LiTl (111) (Pm3̄m)/Cu (111) (Fm3̄m) interface, fit 2; r2SCAN+rVV10; work of separation 1.99 J/m²; shortest distance across 2.49 Å; contact potential -1.77 eV
CdS (112̄0) (P6₃mc)/Si₂CN₄ (100) (Aea2) interface; r2SCAN+rVV10; work of separation 0.695 J/m²; shortest distance across 2.15 Å; interface dipole -0.238 eV